DFT results

According to the study of doping limits (r2SCAN, against HSE06's band edges), CuYTe₂ (space group P2/m, #10) has an n-type doping limit below the conduction band minimum of 0.499 eV and a p-type pinning energy relative to the VBM of -0.25 eV.

According to the study of doping limits (r2SCAN, against HSE06's band edges), K₂B₂Se₇ (space group C2/c, #15) has an n-type doping limit below the conduction band minimum of 0.71 eV.

According to the study of doping limits (r2SCAN, against HSE06's band edges), HgWO4 (space group C2/c) has an n-type doping limit below the conduction band minimum of 0.98 eV.

According to the study of doping limits (r2SCAN, against HSE06's band edges), ordered Ga₀.₇₅Al₀.₂₅P (space group I4̄2m, #121) has an n-type doping limit below the conduction band minimum of -0.32 eV, a p-type pinning energy relative to the VBM of -0.39 eV and a larger of the n-type and p-type doping limits of -0.32 eV.

According to the study of doping limits (r2SCAN, against HSE06's band edges), CdAg₄Ge₂S₇ (space group Cc, #9) has an n-type doping limit below the conduction band minimum of 0.69 eV and a p-type pinning energy relative to the VBM of 0.43 eV.

At the the study of doping limits (r2SCAN, against HSE06's band edges) level, CdCu₂GeSeS₃ (space group Cm, #8) shows an n-type doping limit below the conduction band minimum of 0.467 eV and a p-type pinning energy relative to the VBM of 0.24 eV.

At the the study of doping limits (r2SCAN, against HSE06's band edges) level, MgCu₂GeSe₄ (space group I4̄, #82) shows an n-type doping limit below the conduction band minimum of 0.53 eV, a p-type pinning energy relative to the VBM of 0.24 eV and a lower of the n-type and p-type doping limits of 0.24 eV.

According to the study of doping limits (r2SCAN+rVV10, against HSE06's band edges), Cd₂Hg₂MgTe₅ (space group I4̄m2, #119) has an n-type doping limit below the conduction band minimum of -0.11 eV and a p-type pinning energy relative to the VBM of -0.05 eV.

At the the study of doping limits (r2SCAN, against HSE06's band edges) level, Ga₂Ti₆O (space group Fm3̄m, #225) shows an n-type doping limit below the conduction band minimum of -0.44 eV and a p-type pinning energy relative to the VBM of -0.21 eV.

At the the study of doping limits (r2SCAN, against HSE06's band edges) level, RbAgHfTe3 (space group P21/m) shows an n-type doping limit below the conduction band minimum of -0.067 eV and a p-type pinning energy relative to the VBM of -0.62 eV.

At the the study of doping limits (r2SCAN, against HSE06's band edges) level, Ag₁₀Si₃S₁₁ (space group P1̄, #2) shows an n-type doping limit below the conduction band minimum of 0.93 eV.

According to the study of doping limits (r2SCAN+rVV10, against HSE06's band edges), Pb₂OF₂ (space group P4₂/nmc, #137) has an n-type doping limit below the conduction band minimum of 1.01 eV and a p-type pinning energy relative to the VBM of 1.24 eV.

According to the study of doping limits (r2SCAN+rVV10, against HSE06's band edges), In₂MgTe₄ (space group R3̄m, #166) has an n-type doping limit below the conduction band minimum of -0.015 eV and a p-type pinning energy relative to the VBM of 0.44 eV.

At the the study of doping limits (r2SCAN+rVV10, against HSE06's band edges) level, ZnSr₂N₂ (space group I4/mmm, #139) shows an n-type doping limit below the conduction band minimum of -0.91 eV, a p-type pinning energy relative to the VBM of 0.55 eV and a lower of the n-type and p-type doping limits of -0.91 eV.

According to the study of doping limits (r2SCAN, against HSE06's band edges), Ga₂Te₅ (space group I4/m, #87) has an n-type doping limit below the conduction band minimum of 0.38 eV, a p-type pinning energy relative to the VBM of 0.14 eV and a lower of the n-type and p-type doping limits of 0.14 eV.

According to the study of doping limits (r2SCAN, against HSE06's band edges), CdAg₂GeTe₂S₂ (space group C2, #5) has an n-type doping limit below the conduction band minimum of 0.23 eV and a p-type pinning energy relative to the VBM of 0.29 eV.

At the the study of doping limits (r2SCAN, against HSE06's band edges) level, AgCd2AlS4 (space group I-42m) shows an n-type doping limit below the conduction band minimum of 0.42 eV, a p-type pinning energy relative to the VBM of 0.74 eV and a larger of the n-type and p-type doping limits of 0.74 eV.

According to the study of doping limits (r2SCAN, against HSE06's band edges), InB₃O₆ (space group Ibam, #72) has an n-type doping limit below the conduction band minimum of -0.05 eV.

According to the study of doping limits (r2SCAN+rVV10, against HSE06's band edges), SnMgCu₂Te₄ (space group I4̄2m, #121) has an n-type doping limit below the conduction band minimum of 0.50 eV, a p-type pinning energy relative to the VBM of -0.02 eV and a lower of the n-type and p-type doping limits of -0.02 eV.

At the the study of doping limits (r2SCAN+rVV10, against HSE06's band edges) level, Y₂CSe (space group R3̄m, #166) shows an n-type doping limit below the conduction band minimum of -1.57 eV, a p-type pinning energy relative to the VBM of 0.28 eV and a larger of the n-type and p-type doping limits of 0.28 eV.

According to the study of doping limits (r2SCAN+rVV10, against HSE06's band edges), InMg₂AgTe₄ (space group I4̄2m, #121) has an n-type doping limit below the conduction band minimum of 0.52 eV and a p-type pinning energy relative to the VBM of 0.66 eV.

According to the study of doping limits (r2SCAN, against HSE06's band edges), ullmannite-type IrBiSe has an n-type doping limit below the conduction band minimum of -0.23 eV and a p-type pinning energy relative to the VBM of -0.36 eV.

At the the study of doping limits (r2SCAN+rVV10, against HSE06's band edges) level, Ca₂SeI₂ (space group R3̄m, #166) shows an n-type doping limit below the conduction band minimum of -0.79 eV and a p-type pinning energy relative to the VBM of 0.52 eV.

According to the study of doping limits (r2SCAN+rVV10, against HSE06's band edges), ordered ZnSe₀.₂S₀.₈ (space group I4̄m2, #119) has an n-type doping limit below the conduction band minimum of 0.20 eV and a p-type pinning energy relative to the VBM of -0.36 eV.